* Pca2_1 ZrO2 (001) slab in vacuum (8 cation layers), c as the polar axis, uptake of 2 H2O per surface plus transfer of 1 H⁺ from the positive to the negative surface, cell area 27 Å²: r2SCAN+rVV10 (remark: not checked against measurements) spacing between cation layers 1 and 2 (counted from the polarization's positive face) 2.535 Å, spacing between cation layers 2 and 3 (counted from the polarization's positive face) 2.527 Å, spacing between cation layers 3 and 4 (counted from the polarization's positive face) 2.537 Å, spacing between cation layers 4 and 5 (counted from the polarization's positive face) 2.538 Å, spacing between cation layers 5 and 6 (counted from the polarization's positive face) 2.537 Å, spacing between cation layers 6 and 7 (counted from the polarization's positive face) 2.546 Å
* SiH(NMe2)3 adsorbed on β-Si3N4(0001) with 6.0 NH2 and 6.0 NH per nm², coverage 0.67 per nm², intact: r2SCAN+rVV10 shortest hydrogen bond (N-H···N, from the surface's H to the acceptor) 2.24 Å, largest change in Si-H bond length on adsorption 0.013 Å